DFT results

formula	space group	system	method	remark	result
a-InGaZnO4 at a low density of 5.24 g/cm³	-	O atom (neighbours Zn at 1.95 Å (which has 4 O), Zn at 1.96 Å (3 O), Zn at 2.05 Å (3 O), In at 2.13 Å (5 O); 3.35 Å from the defect) at an O vacancy (charge 0; the missing O was bonded to 1 In and 2 Zn; nearest metals Zn at 1.6 Å, In at 1.8 Å, Zn at 2.1 Å, Zn at 3.8 Å and In at 4.0 Å), 1 eV line broadening, absolute energy scale set by the measured peak of ZnO	LAK with a full core hole on r2SCAN geometries	such values missed their lab check; a learned potential made the glass	leading-edge position of the O K-edge XAS at σ_abs = 0.25 Mb 531.56 eV; spectral centroid E_c of the oxygen K-edge absorption in the range 528 to 548 eV 538.67 eV; energy position of peak 1 of 4 in the O K-edge X-ray absorption near-edge structure 533.7 eV; energy of the 2nd of 4 maxima in the oxygen K-edge X-ray absorption spectrum 538.5 eV; O K-edge absorption peak energy (3rd of 4 peaks) 544.4 eV; O K-edge XANES peak energy (peak 4 of 4) 547.2 eV
V2N (divanadium nitride)	P-31m, #162	silver impurity atoms dissolved, element-rich limits at μ_i = μ_i(pure element) or where a vacancy formation energy reaches zero, other compounds neglected	PBEsol on r2SCAN geometries	the same calculation in r2SCAN missed its lab check	equilibrium activation energy Q for diffusion via V vacancies in the V-rich limit, measured from its lowest-energy site 5.30 eV; activation energy for V-vacancy-mediated diffusion at equilibrium under N-rich conditions, referenced to the most stable site 3.61 eV
zincite (zinc(II) oxide)	-	As on the Zn site (AsZn), total spin moment of 0 μB in the +3 charge state and 1 μB in the +2 charge state	DD-r2SCAN	one charge is never the lowest (negative U)	ε(+2/+3) − E_v 2.67 eV; E_c − ε(+2/+3) 0.68 eV
α-cristobalite SiO2(101) at a hydroxyl coverage of 4.9 nm⁻² (one OH per silanol Si)	-	reaction O-SiHCl2* + NH3 → O-SiCl2(NH2)* + H2 (co-reactant's ligand exchange; following O-H* + SiHCl3 → O-SiHCl2* + HCl; the grafted Si is bonded to one O of the surface), in-plane supercell area of 1.63 nm²	transition-state theory on r2SCAN+rVV10	this method missed its lab check on barriers	base-10 logarithm of the forward reaction rate (s⁻¹ per vacant site) for the gaseous reactant at 1 Torr and 100 °C -7.8; base-10 logarithm of the forward reaction rate (s⁻¹ per vacant site) for the gaseous reactant at 1 Torr and 200 °C -6.0; base-10 logarithm of the forward reaction rate (s⁻¹ per vacant site) for the gaseous reactant at 1 Torr and 300 °C -4.8; base-10 logarithm of the forward reaction rate (s⁻¹ per vacant site) for the gaseous reactant at 1 Torr and 400 °C -3.9; log_10 k(100 °C) for barrier crossing by the adsorbed reactant (k in s⁻¹) -5.2; log_10 k(200 °C) for barrier crossing by the adsorbed reactant (k in s⁻¹) -1.6
non-polar orthorhombic (Pbcn) HfO2 with Sc on 9.38% of the cation sites and P on 9.38% of the cation sites	-	stress-free, one quasi-random Hf26Sc3P3O64 cell	r2SCAN+rVV10	-	effective coordination number of Sc 5.4; d_mean(Sc), bond length 2.083 Å; effective coordination number of Hf 5.7; d_mean(Hf), bond length 2.073 Å; effective coordination number of P 5.8; d_mean(P), bond length 1.741 Å
hexagonal lanthanum(III) oxide	-	Hf–vacancy complex (HfLa–VO), ground-state structure at each charge state q	DD-r2SCAN	not checked against measurements	lowest principal value of the force dipole tensor at defect charge q = +1, Fermi level at the top of the valence band (positive when it dilates the crystal) -7.0 eV; intermediate principal value of the elastic dipole tensor (positive = expansive) for charge state +1, Fermi level at the VBM -4.9 eV; most positive principal value of the elastic dipole tensor for charge state +1, Fermi level pinned at the VBM (positive for an expansive defect) 0.2 eV
Mo((CH3)3CN)2 adsorbed on Mo/Si-terminated tetragonal MoSi2(110)	-	-	optB88-vdW//rev-vdW-DF2	the same calculation in rev-vdW-DF2 missed its lab check	formation energy relative to Mo(s), CH4(g), NH3(g) and H2(g) 3.75 eV
H/Si(111) (initially one H atop each surface Si) with 1.7 × 10¹⁴ cm⁻² of added HF	-	recoil ejection of F from the surface, T = 0 K, cell area A = 1.15 nm², E_recoil = 4.324 eV, outward and ⊥ surface, F bound to 1 surface Si, height −0.10 Å relative to the topmost atom, single trajectory	r2SCAN molecular dynamics	may be off, as the trajectory didn't conserve energy well	F2(SiH) exit angle relative to the normal as it clears the surface 57 degrees; parallel kinetic energy E_∥ of F2(SiH) on clearing the surface 0.27 eV; internal (rotational + vibrational) kinetic energy of the ejected F2(SiH) as it comes clear 0.57 eV; substrate kinetic energy as F2(SiH) escapes from the surface 0.20 eV; maximum slab-atom displacement d_max as the F2(SiH) clears the surface 0.26 Å
MoO2F2* dissociation to MoO2F* + F* on O/Mo(110) with 10.7 O atoms/nm²	-	in-plane cell area 1.12 nm²	r2SCAN+rVV10//rev-vdW-DF2	the same calculation in rev-vdW-DF2 missed its lab check on clean surfaces' barriers; the layer rearranges into a higher form than its reference, and a lower one may exist; the layer has a lower arrangement that the search missed	activation energy from the adsorbed reactant 0.13 eV
clean (111) surface of palladium	-	surface Pd atom (bonded to 9 Pd, and to N of the adsorbate; 0.1 Å above the adsorbate-free surface's top heavy atom; one of 2 alike) beside the adsorbed product of the step N2H4 → NHNH2* + H* (N2H4 dissociates at a bond to H), surface coverage 0.95 nm⁻²	r2SCAN+rVV10	the product may have lower forms	smallest bonded Pd–Pd distance 2.72 Å; length of the longest palladium–palladium bond 2.82 Å; r(Pd_surf–N_ads) 2.12 Å
clean GaAs(001) with the c(4×4)β reconstruction	-	reaction NH3(g) → NH2* + H* (dissociative adsorption) at the two atoms of one dimer (bare As and bare As), dimer in the middle position of its block, in-plane cell area 1.28 nm²	HSE06-D3(BJ)//r2SCAN+rVV10	not checked against measurements; other bonds change too	overall reaction energy, from the separated reactants to the product 1.58 eV
reaction between H3PO4 and GeF2(OH)(OSiH3) in aqueous solution giving P(O)(OH)2(OGeF2(OH)) and SiH3(OH)	-	undissociated solutes at 1 mol L⁻¹ in pure water, no explicit solvent molecules	LC-ωPBE-D3(BJ)/SMD//B3LYP-D4	checked against only a few measurements	free energy of reaction ΔG_r (T = 25 °C) 15.8 kJ mol⁻¹